First-principles data

formula; space group; theory; E_form [eV per atom]
C3Si5Ge8; R3m; PBEsol; 0.44